Computed values

* MgCuIn₄ (I4/mcm), substitutional silver on the copper site (Ag_Cu), 1 out of 4: PBEsol substitution energy -0.2 eV
* (110) MoRh₂Al surface (P4/mmm), slab thickness = 6.0 Å: r2SCAN+D3(BJ)+SOC electronic density of states near the Fermi level (within about 0.2 eV) 0.823 states/eV per atom
* (010) In₃B₂PAs₄ surface (Imm2), slab thickness = 7.6 Å: rev-vdW-DF2 E_vac − E_F 4.6 eV
* LaMoO₄ (I4₁/amd): r2SCAN maximum local spin moment 0.507 μ_B
* CsRbZn2P2 (P-3m1): r2SCAN+D3(BJ)-ATM directional harmonic mean hole mass ⟨1/m_h*⟩⁻¹ 0.223 m_e
* (110) Hf₂FeCu surface (P4/mmm), slab thickness = 8.8 Å: PBEsol average nearest-neighbour interatomic distance 2.592 Å, slab thickness between the outermost nuclei 6.705 Å, minimum interatomic distance 2.486 Å
* (010) YS₂ surface (C2/m), slab thickness = 8.5 Å: PBEsol valence band maximum below the vacuum level 5.0 eV
* Cs₂GeCl₄Br₂ (I4/mmm): SCAN (remark: doubtful) directional harmonic mean hole mass ⟨1/m_h*⟩⁻¹ 1.496 m_e
* ordered W₀.₆Mo₀.₄Si₂ (I4/mmm): PET-MAD-S 1.6 (machine-learned potential) K_0 198 GPa
* Mg2Zn4S5Se (Cm), neutral Cu interstitial, 36-atom cell, from the pure elements: r2SCAN formation energy 3.1 eV
* Ca₃LaRh₄Sn₈ (Cm): r2SCAN electronic density of states near the Fermi level (within about 0.4 eV) 0.388 states/eV per atom, alloy formation enthalpy from the Cmcm parent compounds CaRhSn₂ and LaRhSn₂ 0.783 meV per atom
* (100) Nb₆WRh surface (I4/mmm), slab thickness = 4.6 Å: r2SCAN+SOC (remark: doubtful: it includes the strain energy of another functional's geometry) surface energy 2.4 J m⁻²